First-principles data

Sr$_2$GeO$_4$ in Fddd by HSE => calculated band gap E$_g$ 5.24 eV
NiNb$_2$S$_4$Se$_2$ in C2/m, ultrathin sheet, N = 2 layers by HSE06+D3(BJ) => calculated band gap E$_g$ 0.00 eV
Y$_2$NiGe in P2$_1$/m, (010) surface, thickness t = 8.2 Å by r2SCAN+rVV10 => calculated band gap E$_g$ 0.00 eV
Lu$_3$NiGa$_2$InGe$_2$ in Amm2 by BEEF-vdW => calculated band gap E$_g$ 0.00 eV
InSnSb in R3m, (11-20) surface, 6.3 Å film by HSE => calculated band gap E$_g$ 0.00 eV
Hf$_2$Pd$_2$Au in Cmcm, (110) surface, thickness t = 9.3 Å by HSE => calculated band gap E$_g$ 0.00 eV
K3Na2I5 in Immm, (010) surface, 10.3 Å film by GAM => calculated band gap E$_g$ 3.63 eV
V$_{10}$Mo in C2/m by DFT-LDA => calculated band gap E$_g$ 0.00 eV
Pd$_5$BiSe$_2$ in I4/mmm, ultrathin sheet, N = 3 layers by HSE06+D3(BJ) => calculated band gap E$_g$ 0.00 eV
Ti$_4$InGeN$_2$ in P-6m2, (11-20) surface, thickness t = 7.6 Å by vdW-DF3-opt1 => calculated band gap E$_g$ 0.00 eV
CaZr5N6, (010) film, about 15 Å thick ({110} on the underlying cubic axes) by HSE => calculated band gap E$_g$ 0.00 eV
Zr$_4$AgZn in P4/mmm, (101) surface, thickness t = 9.4 Å by HSE => calculated band gap E$_g$ 0.00 eV
MnAlSi in P4/nmm, (001) surface, thickness t = 5.7 Å by r²SCAN => calculated band gap E$_g$ 0.00 eV
RhPt$_2$Pd$_8$ in C2/m by r²SCAN => calculated band gap E$_g$ 0.00 eV
Mg$_5$Rh$_4$Ga$_2$ in P-1, (001) surface, thickness t = 7.5 Å by v2-sregTM => calculated band gap E$_g$ 0.00 eV
MgPtIn in F-43m, (110) surface, 13.4 Å film by HSE => calculated band gap E$_g$ 0.00 eV